Crystal & Space group & Method & Result \\
\hline
Sc$_8$AsP$_3$Se$_4$ & R$\bar{3}$m & SevenNet-0 (machine-learned potential) & isotropic shear modulus μ (Hill approximation) 36.57 GPa; Hill Young's modulus E$_H$ 95.52 GPa; c$_{11}$ 127.7 GPa; c$_{12}$ 54.72 GPa; c$_{13}$ 61.43 GPa; c$_{33}$ 128.8 GPa \\
Ag$_2$SiSe$_3$ & P2$_1$/c & PET-OMat-S (machine-learned potential) & isotropic shear modulus μ (Hill approximation) 11.95 GPa; Hill Young's modulus E$_H$ 31.51 GPa; Poisson's ratio from the Hill-averaged bulk and shear moduli 0.319; longitudinal wave velocity of the polycrystalline aggregate 2.912 km s⁻¹; transverse elastic wave velocity in the polycrystal 1.503 km s⁻¹; Debye characteristic temperature from elastic data 171.0 K \\